{"formula": "hydroxylated (101) surface of α-cristobalite SiO2 with 4.9 single silanol groups nm⁻²", "case": "etch step (*O)3Si(OH) + HF(g) + H2O(g) → (*O)2SiF(OH) + *OH + H2O(g) (HF breaking the Si-O back bond, with H2O as the proton's relay), surface area of 1.63 nm² per cell", "xc": "HSE06-D3(BJ)//r2SCAN+rVV10", "remark": "not checked against measurements", "combined adsorption energy of the two reactant molecules before reaction (negative = exothermic) [eV]": -1.28, "overall reaction energy, separated reactants to separated products [eV]": 0.06, "energy of the separated products relative to the separated reactants, at the most favourable site found [eV]": -0.38, "reaction energy before product desorption, relative to the separated reactants [eV]": -0.42}
{"formula": "Si(100)-(2×1), with one H on each dimer atom", "case": "etch step (*Si)2(*SiH)Si(OH) + H2O(g) + NH3(g) → (*Si)2Si(OH)2 + *SiH2 + NH3(g) (H2O breaking the Si-Si dimer bond, with NH3 as the proton's relay), 1.18 nm² cell", "xc": "RPBE//r2SCAN+rVV10", "remark": "not checked against measurements", "combined adsorption energy of the two reactant molecules before reaction (negative = exothermic) [eV]": -0.44, "overall reaction energy, separated reactants to separated products [eV]": -0.39, "reaction energy before product desorption, relative to the separated reactants [eV]": -0.67, "E_des(product) [eV]": 0.27}
{"formula": "β-Si3N4(0001) with 6.0 Cl and 6.0 NH per nm²", "case": "etch step (*N)2(*NH)SiCl + HF(g) + HF(g) → (*N)2(*NH)SiF + HCl(g) + HF(g) (HF replacing Cl, with a second HF as the proton's relay), 1.50 nm² cell", "xc": "HSE06-D3(BJ)//r2SCAN+rVV10 with a CCSD(T) cluster correction", "remark": "not checked against measurements", "combined adsorption energy E_ads of both molecules in the pre-reaction complex (negative if favourable) [eV]": -0.48, "overall reaction energy (isolated reactants to isolated products) [eV]": -0.57, "energy of the adsorbed products relative to the separated reactants [eV]": -0.97, "energy to remove the two co-adsorbed product molecules to the gas phase [eV]": 0.41}